First-principles data

- Cu4Ca4Sb3As (space group I4mm): LDA D(E) averaged from about 0.4 eV below to about 0.4 eV above EF 0.138 states/eV per atom, CaCuAs–CaCuSb mixing energy (P4/nmm endmembers as reference) 3.963 meV atom⁻¹
- CuLu3O6 (space group P-1), under uniaxial strain of +2% in the [100] direction: r2SCAN energy relative to the unstrained structure 2.615 meV atom⁻¹, longitudinal stress in uniaxial tension (+) or compression (−) 3.391 GPa
- CuLa2 (space group R-3m): PET-OMat-S (machine-learned potential) lowest optical phonon frequency at Γ (imaginary shown as negative) 52.91 cm-1
- SnPb2S2Te (space group P-3m1): r2SCAN V/N 28.4 Å3/atom
- AgNiCa (space group Imma): MACE-MPA-0 (machine-learned potential) (remark: without LO-TO splitting) highest Γ-point phonon frequency 181 cm-1
- HgZn3Se4 (space group Amm2): HSE06 computed bandgap 1.55 eV
- L12 Pt3Cr, (001) biaxial strain, ε = +0.75%: HSE06 computed bandgap 0.00 eV
- CS14 (space group R-3m): vdW-DF-cx (remark: without LO-TO splitting) highest Γ-point phonon frequency 1509 cm-1
- VCsS2 (space group C2/c): r2SCAN net magnetic moment μ 0.50 Bohr magnetons per atom
- SnCdAg2Se2Te2 (space group Fmm2): HSE06 V/N 31.1 Å3/atom
- ZnHg2Be3S6 (space group P3m1), (0001) biaxial strain, ε = -1.2%: LDA (remark: doubtful: the gap is so narrow that the bands may be crossed or inverted) computed bandgap 0.13 eV
- CaCu4Tl (space group F-43m): MACE-MPA-0 (machine-learned potential) (remark: without LO-TO splitting) highest Γ-point phonon frequency 216 cm-1